First-principles data

Sc-substituted wurtzite GaN (50% cation-site substitution), stress-free, one quasi-random Ga24Sc24N48 cell, uniform polarization reversal through the layered hexagonal structure
functional: r²SCAN
remark: the same calculation in r2SCAN+rVV10 missed its lab check; real films switch at far lower fields
intrinsic coercive field from the maximum slope of the switching path, forward: 9.3 MV/cm
Ec,int from the path's maximum slope, backward direction: 9.0 MV/cm

wurtzite InN, P dopant on a N site (P_N), with chemical potentials relative to the elements of -1.29 eV for P and -0.2 eV for N
functional: r2SCAN with HSE06 band edges
remark: an unsure finite-size correction; the defect may not keep this charge in a larger cell; not checked against measurements
formation energy (charge +1, Fermi level at VBM): 1.82 eV

Ir(cyclo[C(CHCH3)CHCHCHCH]) on the Ir(111) surface
functional: r2SCAN+rVV10//rev-vdW-DF2
remark: the same calculation in rev-vdW-DF2 missed its lab check
reaction energy of formation from solid iridium, gaseous CH4 and gaseous H2: 7.07 eV

Sb_2 cluster on low-cristobalite SiO2(101) with 4.9 single silanol groups per square nanometre, unreacted with the surface
functional: GGA-PBEsol
remark: the same calculation in r2SCAN+rVV10 missed its lab check
energy of the heaped or upright form less the flat-lying form: 0.03 eV

zinc-blende AlAs in F-43m, F dopant on an As site (F_As), neutral, F relaxed off the site, like an interstitial beside a vacancy, 1e20 defects/cm³, 300 K, relaxation-time approximation
functional: PBEsol (partly with r2SCAN force constants) + T-matrix and Boltzmann transport
remark: the same calculation in r2SCAN missed its lab check
frequency below which phonons carry 50% of the heat: 1.3 THz
cutoff phonon mean free path for 50% accumulation of κ_lat: 340 nm

the gas-phase dissociative ionization e⁻ + CuEt → Cu + C2H5⁺ + 2 e⁻
functional: CCSD(T)//ωB97X-D3(BJ)
remark: not checked against measurements
Eth (thermochemical, 0 K): 10.41 eV

InCl3 adsorbate on dimerized Si0.5Ge0.5(100), 2×1 reconstruction, every dimer atom carrying exactly one H, coverage 0.82 per nm², intact
functional: HSE06-D3//r2SCAN+rVV10
remark: not checked against measurements; one random arrangement of the alloy; counts from the monomer, though the vapour can be largely dimers; at best metastable, as a reacted form is lower in r2SCAN+rVV10
adsorption energy (negative if bound): -0.99 eV

isolated Ti atom on free-standing monolayer 1H-MoS2 stretched biaxially by 6%, with two closest-spaced S vacancies on opposite faces
functional: HSE06+rVV10 on r2SCAN+rVV10 geometries
remark: the same calculation in r2SCAN+rVV10 missed its lab check; the saddle is unconfirmed
transition-state energy relative to the isolated atom, for passage through the sheet: -5.17 eV
ΔETS for passing through the sheet (ref. adatom on pristine sheet): -1.43 eV